First-principles data

At the DD-PBE0 on HSE06 geometries level, the carbon-nitrogen pair (CAl–NO) in α-Al2O3 (charge -1, spin 1/2, about C1 symmetry, nucleus: Al with 5 O at 1.87 to 1.99 Å and 1 N at 2.01 Å, 2.87 Å from the atom with the most spin) (remark: this charge is never the stable one; the sign means little, as η is near 1) shows an aluminum-27 nuclear quadrupole coupling eQV_zz/h of -3.41 MHz.

According to RPBE//r²SCAN+rVV10, the removal of one surface atom as Al(g) on initially bare Al(100), after adsorbing 9.4 H per nm² (1.27 nm² cell) (remark: not checked against measurements; an upper bound) has a lowest-energy removal cost among the sites examined, any ligands taken off the surface of 3.71 eV.

According to transition-state theory on r²SCAN+rVV10, the reaction O-H* + HfI4 → O-HfI3* + HI at a full inhibitor layer of bis(dimethylamino)dimethylsilane (bound by SiMe2(NMe2)2 + H* → SiC4H12N* + C2H7N; 1.7 per nm²), less one molecule per cell, on amorphous HfO2 surface with an OH density of 6.7 nm⁻² (1.19 nm² cell, gas at 10 Pa) (remark: not checked against measurements; from a constrained structure, not a true saddle; one patch of a glass that a learned potential made; the top may be a constrained point on the way into the layer; with estimated vibrations) has an Arrhenius activation energy E_a with the adsorbed state as initial state, T = 250 °C of 0.22 eV, a log10(A / s⁻¹) for the reaction from the adsorbed state at 250 °C of 13.5, a log10 of the surface reaction rate constant relative to the adsorbed state, k in s⁻¹, T = 250 °C of 11.4 and a log10 of the reaction probability per surface collision at 250 °C of 0.0.

According to DFT-r2SCAN, an In atom (bonded to 5 O; 2.87 Å from the defect) at interstitial H (charge +1; as a hydroxyl; nearest metals In at 2.6 Å, Zn at 2.7 Å, In at 2.7 Å, In at 2.7 Å and In at 2.8 Å) in amorphous mixed oxide of indium, gallium and zinc in the atomic proportions 2:1:2 (remark: such values missed their lab check, which had only other elements; a learned potential made the glass) has a nuclear quadrupole interaction constant C_Q(¹¹⁵In) of 278 MHz and an EFG asymmetry parameter η of 0.14.

At the r²SCAN-D4//ωB97X-D3(BJ) level, the gas-phase ion-pair formation e⁻ + Ir(hfac) → Ir⁺ + hfac⁻ + e⁻ (hfac: hexafluoroacetylacetonato) (remark: not checked against measurements; includes a large, rough spin-orbit shift; a ground state's spin is unsure) shows a thermodynamic threshold (T = 0 K) of 8.57 eV.

According to optB88-vdW//rev-vdW-DF2, *MoOF3 → *MoOF2 + *F on Mo(110) predosed with oxygen to 10.7 atoms nm⁻² (1.12 nm² cell) (remark: the same calculation in rev-vdW-DF2 missed its lab check on clean surfaces' barriers; the layer rearranges into a higher form than its reference, and a lower one may exist; an adsorbed state may be short-lived; the layer has a lower arrangement that the search missed) has an E_a of the reverse step, with the products adsorbed apart as the reference of 0.88 eV.

At the LAK on r²SCAN geometries level, an O atom (bonded to 2 In, 1 Ga and 1 Zn at 1.90 to 2.30 Å) in amorphous InGaZnO4 (defect-free, quenched sample 3) (remark: such values missed their lab check; a learned potential made the glass) shows a ¹⁷O C_Q of 1.85 MHz.

At the r²SCAN-D4//ωB97X-D3(BJ) level, the electron-attachment-induced fragmentation of vapor-phase YFCl2 into YFCl⁻ and neutral Cl (remark: not checked against measurements) shows a thermodynamic threshold (T = 0 K) of 4.20 eV.